DFT results

According to DFT (PBE), monoclinic Li8SrMgB4O12 (P2/m, No. 10) has an average distance from the Mg site to its 6 nearest neighbors of 2.230 Å.